ZnF₂ (Fm3̄m) (under 2.5 GPa) was studied in PBEsol, where its enthalpy referenced to the rutile-type (P4₂/mnm) polymorph equals 100.6 meV/atom.
TaO2 (Fm-3m) (at 6 GPa) was studied in PET-OMAD-S (machine-learned potential), where its enthalpy referenced to the rutile-type (P4₂/mnm) polymorph equals 117.4 meV/atom.
RuO₂ (Pa3̄) (under 3 GPa) was studied in WC (remark: doubtful: it includes the strain energy of another functional's geometry), where its enthalpy referenced to the rutile-type (P4₂/mnm) polymorph equals 26.49 meV/atom.